{"formula": "orthorhombic ZrTi₂Ba₃O₉", "sg": "Amm2", "xc": "SevenNet-l3i5 (machine-learned potential)", "volume [Å³/atom]": 14.0}
{"formula": "CuPt-ordered In₀.₅Ga₀.₅As", "sg": "R3m", "case": "ε_biax = -1% in the (0001) plane", "xc": "DFT (PBE)", "strain normal to the (0001) plane [%]": 0.501}
{"formula": "monoclinic Sn₄Ni₃", "sg": "C2/m", "case": "1.5 GPa", "xc": "DFT-LDA", "density of states within about 0.2 eV of the Fermi level [states/eV per atom]": 0.390}
{"formula": "tetragonal Ga₂IrRu", "sg": "P4/mmm", "xc": "PET-OMat-S (machine-learned potential)", "bulk modulus [GPa]": 206}